DFT results

compound  space group  case  theory  remark  formation energy [eV]
Pd-Al compound Pd₂Al₃  #12  neutral palladium vacancy, Al-rich chemical potentials, 30 atoms per supercell, biaxial ε∥ = -1.5% in (11-20)  PBEsol  doubtful  0.67
Ta2NbSi6  C222  neutral Nb vacancy, 36-atom cell, from the pure elements  r²SCAN  -  4.04